{"formula": "amorphous SiO2 with 4.1 OH per nm²", "case": "reaction O-[C2H6ClSi]* + Ru(EtCp)2 → O-Ru(EtCp)* + [C2H6ClSi]EtCp (Ru(EtCp)2 = bis(ethylcyclopentadienyl)ruthenium) at a full inhibitor layer of dichlorodimethylsilane (bound by SiMe2Cl2 + H* → SiC2H6Cl* + HCl; 2.8 per nm²), 1.45 nm² cell", "xc": "r²SCAN+rVV10", "remark": "not checked against measurements; from a constrained structure, not a true saddle; one patch of a glass that a learned potential made; the slab has a lower form", "apparent barrier (transition state vs. separated reactants) [eV]": 4.36, "energy barrier with respect to the adsorbed state [eV]": 4.98}
{"formula": "OH-terminated amorphous TiO₂ (4.1 OH nm⁻²)", "case": "reaction O-H* + Ru(tmm)(CO)3 → O-Ru(CO)3(tmm·H)* (Ru(tmm)(CO)3 = tricarbonyl(trimethylenemethane)ruthenium) at a full inhibitor layer of acetic acid (bound by AcOH + OH* → C2H3O2* + H2O; 4.1 per nm²), less one molecule per cell,, 1.46 nm² periodic slab model", "xc": "rev-vdW-DF2//r²SCAN+rVV10", "remark": "not checked against measurements; one patch of a glass that a learned potential made", "apparent barrier (transition state vs. separated reactants) [eV]": 0.35, "energy barrier with respect to the adsorbed state [eV]": 1.04, "TS energy on the inhibited surface relative to that on the uninhibited surface, each at its best site [eV]": -0.01, "ΔE_rxn (separated reactants → adsorbed products) [eV]": -0.86}